Computed values

Within r2SCAN+rVV10, Bi2Sb2Te3 (R-3m) is found to have a ΔHf of -0.1 eV atom⁻¹.
Within Ziman's formula (on r2SCAN's electron-phonon coupling, with PBEsol's spin-orbit correction), Hf2AlN MAX phase (P63/mmc) (spin-orbit: if heavy) is found to have a relative increase in electron-phonon resistivity with temperature at 300 K in r²SCAN (spin-orbit correction included, if any) of 0.400 % per K.
GeTeS2 (Pbcm) was studied in r2SCAN+rVV10, from the optical spectrum, where its free-carrier plasma frequency ωp equals 4.17 eV.
Within DFT-HSE06, ordered Mg0.25Cd0.5Zn0.25Sb (Pc) is found to have a calculated minimum direct band gap of 0.78 eV, a density of 5.96 g/cm^3 and a decomposition energy ΔEd (compound minus competing phases) of 24 meV per atom.